Calculated properties

| compound | symmetry | case | method | remark | result |
|---|---|---|---|---|---|
| In3N6Sc2Y | Cm | - | DFT-PBE | doubtful | hole mass (harmonic mean over directions) 0.806 m_e |
| Pb2HfTiO6 | Pmm2 | +0.5% biaxial strain in the (100) plane | SevenNet-0+D3(BJ) (machine-learned potential) | - | volume 13.7 Å³ per atom |
| InGaO3 | R-3 | +2% biaxial strain in the (0001) plane | r2SCAN+rVV10 | - | energy relative to the unstrained cell 10.94 meV/atom; mean in-plane stress, positive in tension 7.788 GPa |
| RbLuAsI | R3m | at 4 GPa | DFT-PBEsol | - | change in volume -10.22 % |